Within DFT-PBEsol, AuCu2Mg (space group F222, no. 22) is found to have a DOS near EF (about ±0.4 eV) of 0.301 states/eV per atom, an isotropic shear modulus μ (Hill approximation) of 38.45 GPa, a polycrystalline Young's modulus (Hill) of 104.5 GPa, a Poisson's ratio (Hill) of 0.359, a polycrystalline longitudinal sound velocity of 4.138 km/s and a transverse acoustic velocity vT in polycrystalline form of 1.941 km/s.

Within DFT-PBEsol, Ga substituting for Zn in Y2CuZnAs2O2 (space group P-4m2) (1 in 4) is found to have a DOS near EF (about ±0.4 eV) of 0.183 states/eV per atom.

The Ir_Au defect in Nb3Au2 (space group I4/mmm, no. 139) (10% Ir doping) was studied in DFT-r2SCAN, where its DOS near EF (about ±0.4 eV) equals 0.656 states/eV per atom.

Within DFT-PBEsol, a neutral Pd vacancy in SrCa2Pd2 (space group P4/mbm) (30-atom cell) is found to have a DOS near EF (about ±0.4 eV) of 0.484 states/eV per atom.

Within DFT-r2SCAN, Ta2W3Mo2 (space group C2/m) is found to have a DOS near EF (about ±0.4 eV) of 0.436 states/eV per atom.

Within DFT-PBEsol, Nb3Si2 (space group P4/mbm, no. 127) is found to have a DOS near EF (about ±0.4 eV) of 0.591 states/eV per atom, an isotropic shear modulus μ (Hill approximation) of 119.4 GPa, a polycrystalline Young's modulus (Hill) of 300.2 GPa, a c11 of 359.6 GPa, a c12 of 147.0 GPa and a c13 of 135.3 GPa.

A neutral Pt vacancy (site 4 of 4) in ZrTi2Pt9 (space group P4/mmm) (24-atom cell) was studied in DFT-PBEsol (remark: doubtful: the average over energy may be far from the value at the Fermi level itself, and can even change the other way), where its DOS near EF (about ±0.4 eV) equals 0.571 states/eV per atom.

Within DFT-r2SCAN, Au substituting for Zn in CaZnAl (space group C2/m) (1 in 12) is found to have a DOS near EF (about ±0.4 eV) of 0.428 states/eV per atom.

The Hg_Al defect (6-fold site) in Ca3Mg2Al7 (space group C2/m, no. 12) (1 out of 21) was studied in DFT-PBEsol, where its DOS near EF (about ±0.4 eV) equals 0.429 states/eV per atom.

Ca3Pd (space group Pnma) was studied in DFT-PBEsol, where its DOS near EF (about ±0.4 eV) equals 0.665 states/eV per atom.

The V_Co^0 defect in Co2PdAl3 (space group P4/mmm, no. 123) (calculated in a cell of 24 atoms) was studied in DFT-HSE06, where its DOS near EF (about ±0.4 eV) equals 0.252 states/eV per atom.

Within DFT-PBEsol, Ta substituting for U in UCuSb (space group P63/mmc) (1 in 12) is found to have a DOS near EF (about ±0.4 eV) of 1.500 states/eV per atom, a spin polarisation of the electronic states near the Fermi level of 22.88 %, a total spin moment per cell of 19.97 μ_B and a highest spin magnetic moment among all atomic sites of 1.982 μ_B.